At the Boltzmann equation in r²SCAN+rVV10 level, LaSc3Te6 (P2_1/m, #11) shows a Wigner coherence term as a fraction of the total lattice thermal conductivity at room temperature (r2SCAN, Boltzmann transport) of 10.17 %, a κL anisotropy (max/min) at room temperature from the r²SCAN phonon BTE of 2.25, a smallest eigenvalue of the κL tensor at room temperature (r2SCAN-BTE) of 1.20 W m⁻¹ K⁻¹, a mean ratio of phonon line width to phonon frequency at room temperature (DFT-BTE, r2SCAN) of 1.75 % and an average lattice thermal conductivity at room temperature from the Boltzmann transport equation with r2SCAN of 1.87 W m⁻¹ K⁻¹.

According to r2SCAN, the (211) surface plane of Hf2N (P4_2/mnm, #136) has a work function φ of 3.37 eV.

According to r²SCAN+rVV10, Li2ZrTeO6 (R3, #146) has a max. AOFM for longitudinal acoustic waves of 1.54 10⁻¹⁵ s³/kg, a maximum n⁷p²/(ρv) for Brillouin scattering of 18.9 10⁻⁹ m² s/kg, a pressure dependence of the mean index of refraction d⟨n⟩/dP of -0.63 10⁻³ per GPa and a highest photoelastic stress coefficient of 5.82 per TPa.

According to r²SCAN+rVV10, Ga3O3N (R-3m, #166) has a shear elastic modulus of 110 GPa and a Young's modulus of 283 GPa.